Calculated properties

compound; space group; method; result
CuGa5S8; No. 81; the study of doping limits (r2SCAN, against HSE06's band edges); "p-type dopability limit above the valence band edge 0.51 eV; EC − EF at the n-type doping limit 0.68 eV; lower of the n-type and p-type doping limits 0.51 eV"
Ba2Bi2O5; No. 55; the study of doping limits (r2SCAN, against HSE06's band edges); p-type dopability limit above the valence band edge -0.52 eV
NaCu3Sn2O6; No. 12; the study of doping limits (r2SCAN, against HSE06's band edges); "p-type dopability limit above the valence band edge -0.30 eV; EC − EF at the n-type doping limit -0.16 eV"
NaTlO2; No. 166; the study of doping limits (r2SCAN, against HSE06's band edges); "p-type dopability limit above the valence band edge 0.98 eV; EC − EF at the n-type doping limit -0.85 eV"
OsTeSe; No. 198; the study of doping limits (r2SCAN+rVV10, against HSE06's band edges); "p-type dopability limit above the valence band edge -0.08 eV; EC − EF at the n-type doping limit -1.17 eV"
delafossite CuInO2; R-3m; the study of doping limits (r2SCAN, against HSE06's band edges); "p-type dopability limit above the valence band edge -0.41 eV; EC − EF at the n-type doping limit -0.23 eV"
BaCa3(O2)4; No. 13; the study of doping limits (r2SCAN, against HSE06's band edges); "p-type dopability limit above the valence band edge -0.48 eV; EC − EF at the n-type doping limit 2.36 eV"
tin sesquioxide (Sn2O3); No. 45; the study of doping limits (r2SCAN+rVV10, against HSE06's band edges); "p-type dopability limit above the valence band edge 0.16 eV; EC − EF at the n-type doping limit -0.37 eV; lower of the n-type and p-type doping limits -0.37 eV"
ZnP2; P21/c; the study of doping limits (r2SCAN, against HSE06's band edges); "p-type dopability limit above the valence band edge -0.72 eV; EC − EF at the n-type doping limit -0.24 eV"
silicon carbide (SiC); No. 166; the study of doping limits (r2SCAN, against HSE06's band edges); "p-type dopability limit above the valence band edge -1.39 eV; EC − EF at the n-type doping limit -0.82 eV"
CuP15; No. 14; the study of doping limits (r2SCAN, against HSE06's band edges); "p-type dopability limit above the valence band edge 0.60 eV; EC − EF at the n-type doping limit 0.57 eV; lower of the n-type and p-type doping limits 0.57 eV"
AgGa5S8; No. 81; the study of doping limits (r2SCAN+rVV10, against HSE06's band edges); "p-type dopability limit above the valence band edge 0.85 eV; EC − EF at the n-type doping limit 0.63 eV; lower of the n-type and p-type doping limits 0.63 eV"